Computed values

tetragonal Ti₃Co₂Cu [P4/mmm]
functional: PBEsol
total magnetic moment per atom: 0.0 μ_B/atom

ScSCl [Pmmn], sheet, 1 layer
functional: GW (G₀W₀@r2SCAN)
calculated minimum vertical band gap: 4.520 eV

L12 TaRh₃, lead atom occupying a rhodium lattice site, 1 of 24 replaced
functional: HSEsol
N(E) within ~0.4 eV of EF: 0.360 states/eV per atom

MnPt2Se6, neutral Se vacancy (next to 1 Mn and 2 Pt) in a sheet, 27-atom cell
functional: r2SCAN+rVV10
remark: doubtful: the moment doesn't fit the electron count, so bands are partly filled on this k-mesh
total spin magnetic moment of the cell: 9.5 Bohr magnetons
largest local magnetic moment (spin contribution): 3.801 Bohr magnetons